crystal & symmetry & functional & result \\
\hline
Hf5FeSn3 & P63/mcm & r2SCAN & minimum Hf–Fe interatomic distance 2.63 Å; d$_{NN}$(Hf–Hf) 2.89 Å; minimum Hf–Sn interatomic distance 2.94 Å \\
BiAlNi$_2$Ti$_2$ & I$\bar{4}$2d & r2SCAN & minimum Ti–Ni interatomic distance 2.42 Å; minimum Ni–Al interatomic distance 2.48 Å; minimum Ni–Bi interatomic distance 2.61 Å \\
VPbLiO$_4$ & P2$_1$/m & r²SCAN+rVV10 & minimum V–O interatomic distance 1.65 Å; minimum Li–O interatomic distance 1.90 Å; minimum Pb–O interatomic distance 2.31 Å \\
ordered CaPt$_2$Sn$_{0.5}$Si$_{1.5}$ & P$\bar{4}$m2 & r2SCAN & minimum Pt–Si interatomic distance 2.36 Å; minimum Pt–Sn interatomic distance 2.61 Å; minimum Ca–Pt interatomic distance 3.21 Å \\